First-principles data

Nd$_{3}$Mn$_{4}$Sn$_{4}$ (Immm), (011)-oriented surface
functional: RPBE
ΔE_O (RPBE): -0.86 eV
ΔE_N (RPBE): 0.23 eV
ΔE_N* − ΔE_O* (RPBE): 1.09 eV

Zn2Be8PoTe9 (P1)
functional: r2SCAN+rVV10
E$_{form}$: -0.4 eV/atom